Task: estimate the r2SCAN result for F-43m GaSb with [Mg_Ga] = 1.1×10²¹ cm⁻³ (6.25% of Ga sites) (r2SCAN+rVV10 cell dimensions of the dopant-free crystal, periodic dopants in the neutral charge state, local point group -43m) (remark: not checked against measurements).
Answer: average Mg nearest-neighbor distance 2.725 angstrom, Mg displacement from the substitutional site 0.00 angstrom and ⟨d$_{NN}$⟩ of the replaced atom in the pure host 2.643 angstrom